r²SCAN gives sodium metagermanate (Na2GeO3) in Cmc2_1, no. 36 a lattice thermal conductivity in its best direction at 300 K by the Boltzmann equation in r2SCAN of 6.16 W/(m K) and a rise in the lattice thermal conductivity in r2SCAN at 300 K with one isotope of each element of 0.48 %.

r²SCAN predicts that BaSiTeO6 in P312, no. 149 has a lattice thermal conductivity in its best direction at 300 K by the Boltzmann equation in r2SCAN of 10.54 W/(m K).

r²SCAN gives tetraboron carbide (B4C) in Cm, no. 8 a lattice thermal conductivity in its best direction at 300 K by the Boltzmann equation in r2SCAN of 167.76 W/(m K) and a rise in the lattice thermal conductivity in r2SCAN at 300 K with one isotope of each element of 13.8 %.

r²SCAN+rVV10 gives SnRb2As2 in Ibam, no. 72 a lattice thermal conductivity in its best direction at 300 K by the Boltzmann equation in r2SCAN of 1.36 W/(m K).